Computed values

PBE gives PbSiGe2 (P3m1) a near-Fermi-level density of states (DOS, window half-width ≈ 0.2 eV) of 0.221 states/eV per atom and an average Fermi velocity of 4.312 10⁵ m/s.